First-principles data

HSE06 on r²SCAN geometries run on underdense amorphous InGaZnO4 of density 5.53 g/cm³, Ga atom (bonded to 5 O; 3.69 Å from the defect) at an O vacancy (charge +2; the missing O was bonded to 2 In and 1 Ga; nearest metals In at 2.1 Å, In at 2.5 Å, Ga at 2.6 Å, Ga at 3.2 Å and Zn at 3.6 Å) (remark: such values missed their lab check; a learned potential made the glass; includes a lasting rearrangement of the glass) finished: ⁷¹Ga NMR quadrupolar coupling parameter C_Q = 11.4 MHz